At the r2SCAN level, W on Si's site in diamond cubic Si (space group Fd-3m) (net spin 2 μB at charge 0 and 1 μB at charge -1) (remark: one charge would lose its carrier to a band; such barriers missed their lab check, and real ones can be far lower) shows a classical electron trapping barrier from configuration-coordinate potential energy curves, defect charge 0 before capture of 0.04 eV and a Marcus barrier for electron capture in charge state 0 of 0.04 eV.
According to DD-PBE0, interstitial F in amorphous In-Ga oxide (In:Ga = 1:1) (mean over sites, Fermi level at the conduction band minimum, against ½F2) (remark: a learned potential made the glass; not checked against measurements) has a formation energy in charge state -1 of -3.42 eV.
According to r2SCAN, interstitial H in amorphous In-Ga-Zn oxide (In:Ga:Zn = 1:1:2) (charge +1, as a hydroxyl whose O is bonded to Ga at 1.90 Å, Zn at 2.07 Å, with the next O 2.27 Å from H) (remark: a learned potential made the glass; this method's wavenumbers just missed their lab check) has an O-H stretching mode frequency (harmonic) of 3537 cm-1, an O–H distance of 0.978 Å and a Bader net charge on hydrogen of 0.61 e.
At the ωB97M-V//ωB97X-D3(BJ) level, the gas-phase dissociative ionization e⁻ + GaMe2(NMe3) → GaMe(NMe3) + CH3⁺ + 2 e⁻ (remark: not checked against measurements) shows a thermodynamic threshold (T = 0 K) of 11.38 eV.
According to HSE06 (relaxed in HSE06), H_i defect in amorphous In-Ga oxide, cation ratio In:Ga = 1:5 (number of atoms: 180, sample index: 3) (remark: a learned potential made the glass; not checked against measurements; the RPA puts such levels lower in energy) has a (+1/-1) transition level below the conduction band minimum (most stable site for each charge state, hydride only for charge -1) of -0.86 eV and a thermodynamic (+1/-1) level measured downwards from the conduction band minimum, with the site optimized separately for each charge state of -0.67 eV.
At the optB88-vdW//r2SCAN+rVV10 level, the reaction [C5H14NSi]* + AlCl3 → Cl* + [C5H14NSi]AlCl2* at a full inhibitor layer of (dimethylamino)trimethylsilane (bound by SiMe3(NMe2) → SiC5H14N* + ½ H2; 1.9 per nm²) on pristine Ru(0001) (cell footprint 1.57 nm²) (remark: not checked against measurements; from a constrained structure, not a true saddle) shows an energy of the transition state with respect to the separated reactants of 0.52 eV and a ΔE‡ (from the adsorbed state) of 1.99 eV.
At the r2SCAN+rVV10 level, a free-standing (100) film of 6 cation layers cut from monoclinic (P21/c) Hf0.5Zr0.5O2 (Hf and Zr in alternate planes, with 1 HCl taken up on each face per 27 Å² cell) (remark: not checked against measurements; sensitive to the arrangement of H) shows a mean bond length of Cl bound to 1 cation (at the face with the higher vacuum level) of 2.46 Å, a mean Bader charge of Cl bound to 1 cation (at the face with the higher vacuum level) of -0.66 e, a mean d(M–O_2c) on the higher-E_vac face of 1.95 Å, an average partial charge (Bader) of O with cation coordination number 2 at the higher-vacuum-level termination of -1.18 e, a mean d(M–O_4c) on the higher-E_vac face of 2.22 Å and an average partial charge (Bader) of O with cation coordination number 4 at the higher-vacuum-level termination of -1.37 e.
According to r2SCAN + Boltzmann transport with a constant mean free path, InTaS2 (space group P-6m2) (r2SCAN structure) (remark: this method missed its lab check; a component's sign depends on the scattering that is assumed; so anisotropic that a polycrystal's value can lie far from the mean) has a weak-field ordinary Hall coefficient at 295 K with the magnetic field along the a axis of 5.14 ×10⁻¹⁰ m³/C, a low-field ordinary Hall coefficient RH at 295 K for B ∥ c of 2.58 ×10⁻¹⁰ m³/C and a 295 K ordinary Hall coeff. (low field, avg. over directions, − for electrons, + for holes) of 4.29 ×10⁻¹⁰ m³/C.
According to r2SCAN-D4//PBE0-D3(BJ), the gas-phase reaction HfMe → Hf + Me (remark: not checked against measurements; spin-orbit coupling is treated only roughly) has a DH_298 (bond dissociation enthalpy) of 259.1 kJ/mol.
According to dielectric-dependent range-separated hybrid r2SCAN, Ge_S point defect in suspended monolayer 2H-WS2 has a most stable charge state for EF at midgap of 0.00 e, a most positive stable charge state of 1 e and a q_min (stable charge states) of -2 e.
At the PBE0-D3(BJ)//ωB97X-D3(BJ) level, the gas-phase electron-impact dissociative ionization AlH3(OH2) + e⁻ → H2O⁺ + AlH3 + 2e⁻ (remark: not checked against measurements) shows a thermodynamic threshold (T = 0 K) of 13.16 eV.
At the HSE06-D3(BJ)//r2SCAN+rVV10 level, the reaction Ru(EtCp)* + H2 → RuH* + EtCpH on amorphous WO3 with 4.1 OH per nm² (a model of tungsten's native oxide), carrying the product of O-H* + Ru(EtCp)2 → O-Ru(EtCp)* + EtCpH (1.46 nm² cell) (remark: not checked against measurements; one patch of a glass that a learned potential made; the reference surface relaxed to a lower form) shows a reaction energy between isolated reactants and isolated products of 3.11 eV.
According to ωB97M-V//ωB97X-D3(BJ), the gas-phase dissociation IrCp(CO)(PF3)⁻ → Ir(CO)(PF3)⁻ + Cp (remark: not checked against measurements) has an E_diss at 0 K of 2.66 eV.
According to harmonic transition-state theory on RPBE//rev-vdW-DF2, isomerization of the cyclic adsorbate cyclo[C(CH2CH3)(O)CHCHCHCH]* to ring-opened CH3CH2C(O)CHCHCHCH* on Rh(111) has a 200 °C forward rate constant, log10(k/s⁻¹) of 6.8, a 300 °C forward rate constant, log10(k/s⁻¹) of 7.9, a 400 °C forward rate constant, log10(k/s⁻¹) of 8.8 and a decadic logarithm of the backward rate coefficient in s⁻¹ at 300 °C of 4.7.
At the transition-state theory on rev-vdW-DF2//r2SCAN+rVV10 level, the reaction O-H* + HfCp(NMe2)3 → O-Hf(C5H5)(NMe2)2* + HNMe2 (HfCp(NMe2)3 = (cyclopentadienyl)tris(dimethylamido)hafnium) on hydroxylated monoclinic ZrO2(-111), with 4.5 bridging OH per nm² (1.33 nm² cell, gas at 10 Pa) (remark: not checked against measurements; a lower, reacted state exists) shows an activation energy from the local Arrhenius slope for gaseous product desorption at 250 °C of 1.10 eV and a log10 k_des (k_des in s⁻¹) for the gaseous product at 250 °C of 7.2.
According to PBE0-D3(BJ)//ωB97X-D3(BJ), the dissociative attachment of a free electron to CHF2I (gas phase, products CF2I⁻ and H) (remark: not checked against measurements) has a thermodynamic threshold (T = 0 K) of 1.74 eV.